Calculated properties

At the HSE06 on r2SCAN geometries level, an In atom (bonded to 5 O at 2.08 to 2.26 Å) in low-density amorphous InGaZnO4 (4.75 g/cm³) (quenched, defect-free, sample ID 7) (remark: such values missed their lab check, which had only other elements; a learned potential made the glass) shows an indium-115 quadrupolar coupling C_Q of 230 MHz.